Calculated properties

rev-vdW-DF2 gives antiparallel BL SnS₂ in the AbC AcB → AbC BaC sliding transition (out-of-plane pressure of 8 GPa, stacking labeled bottom to top, anions in uppercase) (remark: not checked against measurements; this method probably binds layers somewhat too strongly) a barrier height along the sliding path of 92.43 meV per unit cell and an area-normalised energy barrier to interlayer sliding of 7.897 meV/Å^2.
rev-vdW-DF2 gives WSSe bilayer sliding from AbA BcB to AbA CaC stacking, lower layer S-W-Se and upper layer Se-W-S from the bottom (out-of-plane pressure of 8 GPa, stacking labeled bottom to top, anions in uppercase) (remark: not checked against measurements; sensitive to the choice of valence shells) a barrier height along the sliding path of 60.59 meV per unit cell, an area-normalised energy barrier to interlayer sliding of 6.692 meV/Å^2 and a maximum lateral force per unit area during interlayer sliding of 1795 MPa.